First-principles data

| Compound | Case | Method | Remark | Result |
|---|---|---|---|---|
| transition state of the gas-phase silylation Pt(acac)2 + SiH4 → Pt(SiH3)(acac) + Hacac | singlet path, step 2 of 2; Hacac: acetylacetone (enol), acac: acetylacetonate | ωB97X-D3(BJ) | - | d(Pt–O) for the bond broken by the reaction 1.98 Å; MBO(Pt–O) for the bond broken during the reaction 0.69; d(H–Si) for the bond broken by the reaction 1.95 Å; MBO(H–Si) for the bond broken during the reaction 0.24; d(Pt–Si) for the bond formed by the reaction 2.31 Å; MBO(Pt–Si) for the bond formed during the reaction 0.95 |
| gas-phase dissociative electron attachment e⁻ + Ti(NMe2)(OH)2 → Ti(NMe2)(OH)⁻ + OH | - | B2GP-PLYP-D3(BJ)//ωB97X-D3(BJ) | not checked against measurements; spin-contaminated | thermochemical threshold Eth(0 K) 5.07 eV |